Calculated properties

PtTi [P2₁/m, no. 11] by HSE06 -> formation energy per atom -1.05 eV per atom
Ti3NbAl2Ru6 [C2/m] by BLYP (remark: doubtful: it includes the strain energy of another functional's geometry) -> formation energy per atom -0.72 eV per atom
In₂Ag₆Ca₃Sr [Pm, no. 6] by PET-OMat-S (machine-learned potential) -> bulk modulus 44 GPa
Ag₃LiI₄ [I4̄2m, no. 121], under biaxial strain of +2% in the (001) plane by r2SCAN (remark: without LO-TO splitting) -> highest phonon wavenumber at q = 0 (without LO–TO splitting) 266 cm-1
Pd₅CuTi₂ [I4/mmm, no. 139], under biaxial strain of -3.6% in the (001) plane by CHGNet 0.3.0 (machine-learned potential) -> volume per atom 14.5 Å^3/atom
Bi4PdRh [P2/m] by HSEsol -> volume per atom 23.5 Å^3/atom
IrTi₆Sb [Pm3̄, no. 200] by HSE06 -> polycrystalline longitudinal sound velocity 5.532 km s⁻¹, transverse sound velocity vt of the polycrystalline aggregate 2.740 km s⁻¹, elastic-constant Debye temperature TD 359.9 K
BeCdSi2Bi4 [I-4] by HSE06 -> calculated band-gap energy 0.00 eV
NiPdAs [P6̄2m, no. 189] by HSE12s -> volume per atom 13.4 Å^3/atom
ZrSc₄Mg₃ [P4/mmm, no. 123] by HSE06 -> DOS near EF (about ±0.2 eV) 0.641 states/eV per atom
TiNbVW [F-43m] by r2SCAN+D3(BJ) -> volume per atom 15.6 Å^3/atom
MgBaPH [P6₃mc, no. 186], under biaxial strain of -2% in the (0001) plane by r2SCAN+D3(BJ) -> E(ε) − E(0) 6.582 meV atom⁻¹, half-trace of the in-plane stress tensor (compression negative) -2.304 GPa